compound  space group  theory  result
La5As4Bi  R-3m  GGA-PBEsol  single-crystal elastic constant C33 101.2 GPa; single-crystal elastic constant C44 54.69 GPa; VRH Poisson's ratio 0.268; aggregate compressional wave velocity V_P 4.161 km/s; transverse acoustic velocity v_T in polycrystalline form 2.341 km/s; Debye temperature Θ_D from the average sound velocity 250.4 K
VWPd₄  P4/mmm, No. 123  GGA-PBEsol  single-crystal elastic constant C33 321.7 GPa; single-crystal elastic constant C44 116.0 GPa; VRH Poisson's ratio 0.318; aggregate compressional wave velocity V_P 5.245 km/s; transverse acoustic velocity v_T in polycrystalline form 2.707 km/s; Debye temperature Θ_D from the average sound velocity 371.4 K
MgHfBi  I4/mmm, No. 139  GGA-PBEsol  single-crystal elastic constant C33 127.1 GPa; single-crystal elastic constant C44 21.01 GPa; VRH Poisson's ratio 0.308
YIr₃B₂  P6/mmm, No. 191  BEEF-vdW  single-crystal elastic constant C33 346.2 GPa; single-crystal elastic constant C44 123.0 GPa; VRH Poisson's ratio 0.271; aggregate compressional wave velocity V_P 5.452 km/s; transverse acoustic velocity v_T in polycrystalline form 3.055 km/s; Debye temperature Θ_D from the average sound velocity 423.6 K
V4MoIr5  P4/mmm  GGA-PBEsol  single-crystal elastic constant C33 449.4 GPa; single-crystal elastic constant C44 175.0 GPa; VRH Poisson's ratio 0.301; aggregate compressional wave velocity V_P 5.701 km/s; transverse acoustic velocity v_T in polycrystalline form 3.044 km/s; Debye temperature Θ_D from the average sound velocity 423.5 K
HfTi₆Sn₄  R3̄m, No. 166  GGA-PBEsol  single-crystal elastic constant C33 266.3 GPa; single-crystal elastic constant C44 34.17 GPa; VRH Poisson's ratio 0.340; aggregate compressional wave velocity V_P 4.820 km/s; transverse acoustic velocity v_T in polycrystalline form 2.374 km/s; Debye temperature Θ_D from the average sound velocity 299.4 K
Ti7Ni6  R-3m  GGA-PBEsol  single-crystal elastic constant C33 247.9 GPa; single-crystal elastic constant C44 56.47 GPa; VRH Poisson's ratio 0.303; aggregate compressional wave velocity V_P 6.388 km/s; transverse acoustic velocity v_T in polycrystalline form 3.393 km/s; Debye temperature Θ_D from the average sound velocity 477.7 K
Ta₃Se₄  P6₃/m, No. 176  GGA-PBEsol  single-crystal elastic constant C33 193.3 GPa; single-crystal elastic constant C44 72.23 GPa; VRH Poisson's ratio 0.258; aggregate compressional wave velocity V_P 4.064 km/s; transverse acoustic velocity v_T in polycrystalline form 2.322 km/s; Debye temperature Θ_D from the average sound velocity 278.1 K